compound & space group & system & theory & remark & result \\
\hline
CoTi2S4(100) surface & C2/m & 5.5 Å film & HSE06 & doubtful & work function 3.1 eV \\
ordered GeS0.375Se0.625 & P1 & - & HSE06 & - & calculated widest gap near the Fermi level 1.534 eV; calculated gap between filled and empty levels 1.534 eV \\